Simulation summary

[TASK] In-Ga-O in the amorphous phase, cation composition In:Ga = 1:1 (remark: a learned potential made the glass; not checked against measurements): average electron effective mass = 0.290 m_e
[r²SCAN] amorphous indium gallium zinc oxide with In:Ga:Zn = 1:1:4 (remark: a learned potential made the glass; not checked against measurements): average electron effective mass = 0.222 m_e
[HSE06] Ga-Zn-O in the amorphous phase, cation composition Ga:Zn = 2:1 (remark: a learned potential made the glass; not checked against measurements): average electron effective mass = 0.303 m_e